First-principles data

isolated Zr atom on defective free-standing ML 1H-MoS2 (one V_S, upper S sublayer), at the site where it settles coming from above, 80 atoms per repeat unit of the sheet by r2SCAN+rVV10 → energy of the highest occupied state referenced to the atom-side vacuum level -5.55 eV, lowest unoccupied eigenvalue aligned to the electrostatic vacuum potential on the atom's side -4.04 eV
gaseous SnCl3Br⁻, doublet, anion of: bromotrichlorotin by ωB97X-D3(BJ) → minimum center–ligand bond length r(Sn–Cl) 2.385 Å, maximum centre-to-ligand Sn–Cl distance 2.479 Å, tin–bromine distance 2.669 Å, smallest ∠(Br–Sn–Cl) 101 °, largest Br–Sn–Cl bond angle 147 °, Cl–Sn–Cl valence angle 100 °
bare NiAl(110), intact adsorbed TaCl5, coverage 1.08 per nm² by r2SCAN on r2SCAN+rVV10 geometries → adsorbate-modified work function 5.46 eV
As in place of one Nb atom 2.2 Å below the Nb(110) surface by rev-vdW-DF2 → height h of As above the top atoms of the bare surface -2.41 Å, off-center displacement of As 0.17 Å, distance between As and the closest Nb atom 2.77 Å, q_Bader(As) -1.03 e, greatest distance moved by a host atom 0.08 Å